Simulation summary

We ran r2SCAN on Cu3Au-type PdCu3 (uniaxial [110] strain of +1.5%, laterally clamped) and found that its mean distance to the nearest neighbour is 2.600 Å, its shortest distance from Pd to its first shell of neighbours is 2.600 Å and its longest distance from Pd to its first shell of neighbours is 2.639 Å.
When VSb3S8 (R-3m) is calculated with r²SCAN+D3(BJ), the net moment is 0.16 μB per atom.
We ran HSEsol on Fe2SiGe (P2_1) and found that its largest spin moment on one atom is 2.294 μB.
We ran PET-OMat-S (machine-learned potential) on InGa3Al2N6 (R3) and found that its shear modulus (Hill average) is 102.1 GPa, its Young's modulus (Hill average) is 253.9 GPa, its elastic constant C11 is 316.4 GPa, its elastic constant C12 is 106.8 GPa, its elastic constant C13 is 79.36 GPa and its elastic constant C33 is 321.7 GPa.